Computed values

crystal & symmetry & system & functional & result & measured \\
\hline
orthorhombic Ti-Ta-Al compound Ti$_{2}$TaAl$_{3}$ & Cmmm & - & DFT-PBEsol & formation energy -0.36 eV/atom & - \\
NbMo6 & Fmmm & - & PET-OMAD-S (machine-learned potential) & lowest optical phonon at the zone centre (negative if imaginary) 60.02 cm⁻¹ & - \\
tetragonal Al$_{2}$Se$_{3}$ (aluminum selenide) & I4$_{1}$md & - & DD-r²SCANH & calculated band gap 4.19 eV & Al2Se3 (wurtzite, P63mc): band gap 3.1 eV (298 K) \\
rhombohedral Ti$_{3}$Cr$_{2}$C$_{2}$N$_{3}$ & R3m & - & MACE-MPA-0 (machine-learned potential) & volume 9.3 Å³/atom & - \\
trigonal Cu$_{2}$C$_{2}$N$_{2}$SeO & P3m1 & - & DFT (r2SCAN) & reflectance at 589 nm 14.43 %; refractive index at 589 nm 2.224; extinction coefficient at 589 nm 0.040; refractive index at 193 nm 1.532; extinction coefficient at 193 nm 0.722 & - \\
orthorhombic ordered HgS$_{0.2}$Te$_{0.8}$ & Imm2 & +3% (010) biaxial strain, out-of-plane dimension fixed & DFT-PBEsol & energy relative to the unstrained cell 16.89 meV/atom; mean in-plane stress, positive in tension 2.579 GPa & - \\
orthorhombic Zn-Ir-Al compound Zn$_{5}$Ir$_{6}$Al & Immm & uniaxial strain ∥ [100]: -1% & r²SCAN+D3(BJ)-ATM & density of states within about 0.4 eV of the Fermi level 0.651 states/eV per atom; energy relative to the unstrained cell 1.230 meV/atom; uniaxial stress, positive in tension -2.902 GPa & - \\
tetragonal Ta-Au compound TaAu & P4/mmm & - & DFT (r2SCAN) & bulk modulus 212 GPa & - \\